Crystal & Symmetry & Case & lab value & Method & Result \\
\hline
CaMg₂GaN₃ & R3m & - & - & r2SCAN & crystal density 3.70 g/cm³; decomposition energy ΔEd (compound minus competing phases) 80 meV/atom; crystal binding energy relative to isolated atoms 4.06 eV atom⁻¹ \\
MgPt & P4/mmm & - & - & r2SCAN & crystal density 11.75 g/cm³; density of states at the Fermi energy 0.19 per eV per atom \\
SrYS2 & P63/mmc & - & - & r2SCAN & crystal density 4.17 g/cm³; decomposition energy ΔEd (compound minus competing phases) 79 meV/atom; density of states at the Fermi energy 0.28 per eV per atom \\
NaAsS2 & C2/c & - & NaAsS2 (monoclinic, P21/c): density = 2.86 g/cm³ (directly measured density) & r²SCAN+rVV10 & crystal density 3.07 g/cm³; decomposition energy ΔEd (compound minus competing phases) 14 meV/atom; crystal binding energy relative to isolated atoms 3.29 eV atom⁻¹ \\
Ba₂Ag₂O & P-3m1 & - & - & r2SCAN & crystal density 6.06 g/cm³; crystal binding energy relative to isolated atoms 3.53 eV atom⁻¹ \\
TbTl₈ & I4/mmm & - & - & r2SCAN & crystal density 11.56 g/cm³; decomposition energy ΔEd (compound minus competing phases) 87 meV/atom; density of states at the Fermi energy 0.44 per eV per atom \\
NaTlSe & P4/nmm & - & - & r2SCAN & crystal density 6.06 g/cm³; decomposition energy ΔEd (compound minus competing phases) 42 meV/atom; crystal binding energy relative to isolated atoms 2.71 eV atom⁻¹ \\
CaZnTi₂O₆ & R3 & - & - & r2SCAN & crystal density 4.54 g/cm³; crystal binding energy relative to isolated atoms 6.00 eV atom⁻¹ \\
Hg₇Cd & I4/mmm & no spin & - & r2SCAN & crystal density 11.67 g/cm³; crystal binding energy relative to isolated atoms 0.53 eV atom⁻¹; density of states at the Fermi energy 0.32 per eV per atom \\
Li₆V₉O₈(PO₄)₄ & P-3m1 & - & - & r²SCAN+U & crystal density 4.07 g/cm³; decomposition energy ΔEd (compound minus competing phases) 110 meV/atom \\
DyZnSn & P6₃/mmc & - & - & r2SCAN & crystal density 8.36 g/cm³; decomposition energy ΔEd (compound minus competing phases) -64 meV/atom; density of states at the Fermi energy 0.15 per eV per atom \\
CdIn3 & Pm-3m & - & - & r2SCAN & crystal density 7.52 g/cm³; density of states at the Fermi energy 0.416 per eV per atom \\
HfTe & P4/nmm & - & - & r2SCAN & crystal density 9.85 g/cm³; decomposition energy ΔEd (compound minus competing phases) 27 meV/atom; crystal binding energy relative to isolated atoms 5.10 eV atom⁻¹; density of states at the Fermi energy 0.60 per eV per atom \\
Li5I2Br3 & I4/mmm & - & - & r²SCAN+D4 & crystal density 3.78 g/cm³; decomposition energy ΔEd (compound minus competing phases) 22 meV/atom \\
BaZn₂Ge₂ & I4/mmm & - & - & r2SCAN & crystal density 6.35 g/cm³; decomposition energy ΔEd (compound minus competing phases) -32 meV/atom; crystal binding energy relative to isolated atoms 2.99 eV atom⁻¹; density of states at the Fermi energy 0.16 per eV per atom \\
A15 Ti₃Au & - & - & - & r2SCAN & crystal density 8.61 g/cm³; decomposition energy ΔEd (compound minus competing phases) -109 meV/atom; crystal binding energy relative to isolated atoms 4.75 eV atom⁻¹; density of states at the Fermi energy 0.86 per eV per atom \\